Computed values

| Formula | Symmetry | Method | Reflectance at a wavelength of 450 nm [%] | Reflectance at a wavelength of 550 nm [%] | Reflectance at a wavelength of 633 nm [%] | Reflectance at a wavelength of 650 nm [%] |
|---|---|---|---|---|---|---|
| Mg₂Rh₄GaSn | P4/mmm, #123 | DFT-r2SCAN | 47 | 52 | 52 | 52 |